Formula & System & Method & Remark & Result \\
\hline
amorphous InGaZnO_x (In/Ga/Zn molar ratio 1/3/2) & O atom (of a hydroxyl; neighbours Ga at 1.91 Å (which has 4 O), Zn at 2.02 Å (4 O), In at 2.53 Å (5 O); H at 0.975 Å; 0.98 Å from the defect) at interstitial H (charge +1; as a hydroxyl; nearest metals Ga at 2.4 Å, Zn at 2.5 Å, Ga at 2.9 Å, In at 3.0 Å and In at 3.0 Å), 1 eV broadening, energy scale calibrated to ZnO's measured peak & r²SCAN with a full core hole & not checked against measurements; a learned potential made the glass & peak cross-section of the O K-edge absorption (the only peak) 1.62 Mb \\
amorphous Ga-Zn oxide (Ga:Zn = 1:5) & O atom (neighbours Zn at 1.95 Å (which has 4 O), Zn at 1.96 Å (4 O), Zn at 2.01 Å (4 O), Zn at 2.07 Å (4 O)), defect-free, quenched sample 6, 1 eV broadening, energy scale calibrated to ZnO's measured peak & r²SCAN with a full core hole & not checked against measurements; a learned potential made the glass & peak cross-section of the O K-edge absorption (1st of 3 peaks) 1.02 Mb; peak cross-section of the O K-edge absorption (2nd of 3 peaks) 0.82 Mb; peak cross-section of the O K-edge absorption (3rd of 3 peaks) 0.61 Mb \\
non-crystalline In-Zn oxide of metal composition In:Zn = 2:1 & O atom (of a hydroxyl; neighbours Zn at 2.04 Å (which has 4 O), In at 2.21 Å (6 O), In at 2.27 Å (5 O); H at 0.981 Å; 0.98 Å from the defect) at interstitial H (charge +1; as a hydroxyl; nearest metals Zn at 2.4 Å, Zn at 2.5 Å, In at 2.6 Å, In at 2.7 Å and In at 2.9 Å), 1 eV broadening, energy scale calibrated to ZnO's measured peak & r²SCAN with a full core hole & not checked against measurements; a learned potential made the glass & peak cross-section of the O K-edge absorption (1st of 2 peaks) 1.32 Mb; peak cross-section of the O K-edge absorption (2nd of 2 peaks) 0.32 Mb \\
amorphous In-Ga oxide (In:Ga = 3:1) & O atom (neighbours Ga at 1.86 Å (which has 4 O), In at 2.07 Å (6 O), In at 2.09 Å (6 O); 2.92 Å from the defect) at an O vacancy (charge +2; the missing O was bonded to 4 In; nearest metals In at 2.5 Å, In at 2.6 Å, In at 2.7 Å, In at 2.8 Å and Ga at 2.9 Å), 1 eV broadening, energy scale calibrated to ZnO's measured peak & r²SCAN with a full core hole & not checked against measurements; a learned potential made the glass & peak cross-section of the O K-edge absorption (1st of 2 peaks) 0.97 Mb; peak cross-section of the O K-edge absorption (2nd of 2 peaks) 0.75 Mb \\
amorphous InGaZnO_x (In/Ga/Zn molar ratio 4/2/3) & O atom (neighbours Ga at 1.91 Å (which has 5 O), Ga at 2.13 Å (5 O), Ga at 2.23 Å (5 O), In at 2.25 Å (5 O)), defect-free, quenched sample 6, 1 eV broadening, energy scale calibrated to ZnO's measured peak & r²SCAN with half a core hole & not checked against measurements; a learned potential made the glass & peak cross-section of the O K-edge absorption (1st of 3 peaks) 1.44 Mb; peak cross-section of the O K-edge absorption (2nd of 3 peaks) 0.74 Mb; peak cross-section of the O K-edge absorption (3rd of 3 peaks) 1.02 Mb \\
reduced-density amorphous InGaZnO4 (ρ = 4.75 g cm⁻³) & O atom (neighbours Ga at 1.83 Å (which has 4 O), Zn at 2.03 Å (4 O), In at 2.17 Å (5 O)), defect-free, quenched sample 7, 1 eV broadening, energy scale calibrated to ZnO's measured peak & LAK with a full core hole on r²SCAN geometries & not checked against measurements; a learned potential made the glass & peak cross-section of the O K-edge absorption (the only peak) 1.08 Mb \\
amorphous In-Zn oxide (In:Zn = 1:2) & O atom (neighbours Zn at 1.87 Å (which has 3 O), Zn at 1.99 Å (4 O), Zn at 2.00 Å (4 O), Zn at 2.03 Å (4 O); 2.8 Å from the defect) at an O vacancy (charge +2; the missing O was bonded to 1 In and 3 Zn; nearest metals Zn at 1.6 Å, Zn at 2.2 Å, Zn at 2.2 Å, In at 3.2 Å and In at 3.3 Å), 1 eV broadening, energy scale calibrated to ZnO's measured peak & LAK with a full core hole on r²SCAN geometries & not checked against measurements; a learned potential made the glass; includes a lasting rearrangement of the glass & peak cross-section of the O K-edge absorption (1st of 4 peaks) 0.99 Mb; peak cross-section of the O K-edge absorption (2nd of 4 peaks) 0.91 Mb; peak cross-section of the O K-edge absorption (3rd of 4 peaks) 0.45 Mb; peak cross-section of the O K-edge absorption (4th of 4 peaks) 0.43 Mb \\
non-crystalline In-Zn oxide of metal composition In:Zn = 1:1 & O atom (neighbours Zn at 1.99 Å (which has 4 O), In at 2.10 Å (6 O), In at 2.23 Å (6 O), In at 2.28 Å (5 O)), defect-free, quenched sample 5, 1 eV broadening, energy scale calibrated to ZnO's measured peak & LAK with a full core hole on r²SCAN geometries & not checked against measurements; a learned potential made the glass & peak cross-section of the O K-edge absorption (1st of 2 peaks) 1.13 Mb; peak cross-section of the O K-edge absorption (2nd of 2 peaks) 0.76 Mb \\
non-crystalline In-Ga oxide of metal composition In:Ga = 1:5 & O atom (neighbours Ga at 1.88 Å (which has 4 O), Ga at 1.90 Å (4 O), Ga at 1.93 Å (4 O); 3.81 Å from the defect) at an O vacancy (charge +2; the missing O was bonded to 3 Ga; nearest metals Ga at 1.7 Å, Ga at 2.1 Å, Ga at 2.2 Å, Ga at 2.5 Å and Ga at 3.3 Å), 1 eV broadening, energy scale calibrated to ZnO's measured peak & r²SCAN with a full core hole & not checked against measurements; a learned potential made the glass & peak cross-section of the O K-edge absorption (1st of 2 peaks) 1.30 Mb; peak cross-section of the O K-edge absorption (2nd of 2 peaks) 0.99 Mb \\
glassy In2O3 & O atom (neighbours In at 2.11 Å (which has 6 O), In at 2.14 Å (5 O), In at 2.15 Å (6 O), In at 2.25 Å (6 O)), defect-free, quenched sample 6, 1 eV broadening, energy scale calibrated to ZnO's measured peak & r²SCAN with a full core hole & not checked against measurements; a learned potential made the glass & peak cross-section of the O K-edge absorption (1st of 2 peaks) 1.32 Mb; peak cross-section of the O K-edge absorption (2nd of 2 peaks) 0.70 Mb \\
amorphous InGaZnO_x (In/Ga/Zn molar ratio 3/2/1) & O atom (neighbours Ga at 1.84 Å (which has 4 O), Ga at 1.86 Å (4 O), Zn at 2.13 Å (4 O), In at 2.62 Å (6 O)), defect-free, quenched sample 3, 1 eV broadening, energy scale calibrated to ZnO's measured peak & r²SCAN with a full core hole & not checked against measurements; a learned potential made the glass & peak cross-section of the O K-edge absorption (1st of 3 peaks) 0.80 Mb; peak cross-section of the O K-edge absorption (2nd of 3 peaks) 1.19 Mb; peak cross-section of the O K-edge absorption (3rd of 3 peaks) 0.46 Mb \\
amorphous InGaZnO_x (In/Ga/Zn molar ratio 2/3/1) & O atom (neighbours Ga at 1.93 Å (which has 4 O), In at 2.16 Å (6 O), In at 2.18 Å (5 O), In at 2.41 Å (6 O)), defect-free, quenched sample 2, 1 eV broadening, energy scale calibrated to ZnO's measured peak & r²SCAN with half a core hole & not checked against measurements; a learned potential made the glass & peak cross-section of the O K-edge absorption (1st of 2 peaks) 1.18 Mb; peak cross-section of the O K-edge absorption (2nd of 2 peaks) 0.88 Mb \\
amorphous InGaZnO_x (In/Ga/Zn molar ratio 2/1/3) & O atom (neighbours Ga at 1.87 Å (which has 5 O), Zn at 1.97 Å (4 O), In at 2.18 Å (6 O), In at 2.49 Å (6 O)), defect-free, quenched sample 6, 1 eV broadening, energy scale calibrated to ZnO's measured peak & r²SCAN with half a core hole & not checked against measurements; a learned potential made the glass & peak cross-section of the O K-edge absorption (1st of 4 peaks) 0.83 Mb; peak cross-section of the O K-edge absorption (2nd of 4 peaks) 0.86 Mb; peak cross-section of the O K-edge absorption (3rd of 4 peaks) 0.74 Mb; peak cross-section of the O K-edge absorption (4th of 4 peaks) 0.72 Mb \\
amorphous InGaZnO_x (In/Ga/Zn molar ratio 5/1/6) & O atom (neighbours Zn at 2.00 Å (which has 4 O), Zn at 2.01 Å (4 O), In at 2.14 Å (6 O), In at 2.34 Å (6 O)), defect-free, quenched sample 6, 1 eV broadening, energy scale calibrated to ZnO's measured peak & LAK with a full core hole on r²SCAN geometries & not checked against measurements; a learned potential made the glass & peak cross-section of the O K-edge absorption (1st of 2 peaks) 1.07 Mb; peak cross-section of the O K-edge absorption (2nd of 2 peaks) 0.96 Mb \\
non-crystalline Ga-Zn oxide of metal composition Ga:Zn = 2:1 & O atom (neighbours Ga at 1.84 Å (which has 4 O), Ga at 1.84 Å (5 O), Zn at 2.05 Å (4 O)), defect-free, quenched sample 5, 1 eV broadening, energy scale calibrated to ZnO's measured peak & LAK with a full core hole on r²SCAN geometries & not checked against measurements; a learned potential made the glass & peak cross-section of the O K-edge absorption (1st of 2 peaks) 0.94 Mb; peak cross-section of the O K-edge absorption (2nd of 2 peaks) 0.99 Mb \\
amorphous InGaZnO_x (In/Ga/Zn molar ratio 1/4/1) & O atom (neighbours Ga at 1.87 Å (which has 4 O), Ga at 1.90 Å (5 O), Zn at 2.00 Å (4 O)), defect-free, quenched sample 4, 1 eV broadening, energy scale calibrated to ZnO's measured peak & r²SCAN with half a core hole & not checked against measurements; a learned potential made the glass & peak cross-section of the O K-edge absorption (1st of 3 peaks) 1.09 Mb; peak cross-section of the O K-edge absorption (2nd of 3 peaks) 1.14 Mb; peak cross-section of the O K-edge absorption (3rd of 3 peaks) 0.43 Mb \\